Computed values

PET-OMAD-S (machine-learned potential) run on SnSi5 (I-4m2), +3% uniaxial strain along [001] finished: strain energy = 4.789 meV/atom, axial stress under uniaxial loading (tensile positive) = 2.438 GPa
PET-MAD-S 1.6 (machine-learned potential) run on Cr3Si-type Nb3Sb, +2.4% biaxial strain in the (110) plane, other dimensions held finished: strain energy = 22.96 meV/atom, mean in-plane stress σ∥ (positive = tensile) = 7.930 GPa
SG4 run on K3F2Br (Immm), +1.5% uniaxial strain along [100] finished: strain energy = 0.223 meV/atom, axial stress under uniaxial loading (tensile positive) = 0.292 GPa
PET-MAD-S 1.6 (machine-learned potential) run on ScAl5N6 (P-4m2), +1.6% biaxial strain in the (110) plane finished: strain energy = 4.581 meV/atom, mean in-plane stress σ∥ (positive = tensile) = 3.985 GPa
LDA run on BiSeBr (P63mc), +0.75% biaxial strain in the (0001) plane finished: strain energy = 0.614 meV/atom, mean in-plane stress σ∥ (positive = tensile) = 0.472 GPa
MACE-MPA-0 (machine-learned potential) run on GaAl4PSb4 (R3m), +2% biaxial strain in the (0001) plane finished: strain energy = 7.623 meV/atom, mean in-plane stress σ∥ (positive = tensile) = 2.134 GPa
PET-OMat-S (machine-learned potential) run on BaNiO2 (Cmcm), +1.2% shear strain between [001] and [010] finished: strain energy = 0.217 meV/atom, shear stress = 0.345 GPa
r²SCAN run on SnB2TiO6 (R-3), +0.8% biaxial strain in the (11-20) plane finished: strain energy = 1.007 meV/atom, mean in-plane stress σ∥ (positive = tensile) = 1.792 GPa